Simulation summary

Formula, Case, Theory, Remark, "Activation energy for permeation, from the gas phase to the top of the easiest path through the glass [eV]", Energy barrier for diffusion along the easiest path through the glass (highest point minus lowest-energy site) [eV]
glassy SiO2 of low density, "one He atom, at the bottleneck in one periodic cell, closest contact 3.30 Å between He of the gas and O of the glass, opening centred 3.31 Å from the nearest atom of the undisturbed structure", PBE0-D3(BJ) on r2SCAN+rVV10 geometries, "not checked against measurements; the glass is a bond-switching model; the top is approximate, as no saddle converged", -0.03, 0.02